Computed values

crystal; case; functional; remark; ε∞ (mean)
tetragonal P42/nmc HfO2 with La substituting 6.25% of the cation sites and charge-compensating vacancies on 1.56% of the O sites; coherent with the (001) plane of the polar phase at -2% biaxial strain, in its own most stable orientation, one SQS supercell (Hf30La2O63); DFT-LDA; "not checked against measurements; the tetragonal cell is distorted, and is tetragonal only on average"; 5.14
tetragonal P42/nmc Hf0.5Zr0.5O2 with Mg substituting 3.12% of the cation sites and charge-compensating vacancies on 1.56% of the O sites; coherent with the (111) plane of the polar phase at 0% biaxial strain, in its own most stable orientation, one SQS supercell (Zr16Hf15MgO63); r2SCAN+rVV10; not checked against measurements; 4.87
tetragonal (P42/nmc) Hf0.5Zr0.5O2 with Co on 9.38% of the cation sites and compensating vacancies on 4.69% of the O sites; stress-free, one quasi-random Zr15Hf14Co3O61 cell; HSE; "not checked against measurements; the tetragonal cell is distorted, and is tetragonal only on average"; 4.48
tetragonal (P42/nmc) ZrO2 with Y on 12.5% of the cation sites and compensating vacancies on 3.12% of the O sites, with the dopants filling adjacent cation planes in turn, normal to the polar phase's a axis; variable-cell relaxation to zero stress, Zr28Y4O62 supercell; r²SCAN; the tetragonal cell is distorted, and is tetragonal only on average; 4.89